* HfTa<sub>4</sub>C<sub>5</sub> in Immm, no. 71: DFT (PBE) density of states within about 0.2 eV of the Fermi energy 0.270 states/eV per atom
* W<sub>4</sub>STe<sub>7</sub>, two-dimensional crystal: DFT (r2SCAN) density of states within about 0.2 eV of the Fermi energy 0.138 states/eV per atom
* CuAl<sub>3</sub> in R-3m, no. 166: DFT (PBE) (remark: doubtful) density of states within about 0.2 eV of the Fermi energy 0.415 states/eV per atom, ⟨v<sub>F</sub>⟩ 9.182 10⁵ m/s
* MnZnTe<sub>2</sub> in R-3m, no. 166: WC density of states within about 0.2 eV of the Fermi energy 0.507 states/eV per atom, ⟨v<sub>F</sub>⟩ 4.885 10⁵ m/s, degree of spin polarisation around E<sub>F</sub> -3.81 %, largest single-site spin moment (m<sub>max</sub>) 3.617 μ_B
* TaNb<sub>4</sub>N<sub>5</sub> in C2/m, no. 12, P = 5 GPa: optB88-vdW density of states within about 0.2 eV of the Fermi energy 0.402 states/eV per atom
* PbSnGe<sub>2</sub> in P-4m2, no. 115: optB86b-vdW density of states within about 0.2 eV of the Fermi energy 0.131 states/eV per atom
* MnNi<sub>2</sub> in P-3m1, no. 164: DFT (LDA) density of states within about 0.2 eV of the Fermi energy 1.641 states/eV per atom, ⟨v<sub>F</sub>⟩ 2.645 10⁵ m/s, Hill shear modulus 122.2 GPa, Hill Young's modulus E<sub>H</sub> 320.3 GPa, elastic constant C<sub>11</sub> 474.6 GPa, elastic constant C<sub>12</sub> 218.5 GPa
* TaTiN<sub>2</sub> in Imm2, no. 44, (010) in-plane biaxial strain of +2%: DFT (PBE) density of states within about 0.2 eV of the Fermi energy 0.715 states/eV per atom, ⟨v<sub>F</sub>⟩ 2.335 10⁵ m/s, energy difference ΔE with respect to the unstrained lattice 16.36 meV/atom, mean in-plane stress σ<sub>∥</sub> (positive = tensile) 12.75 GPa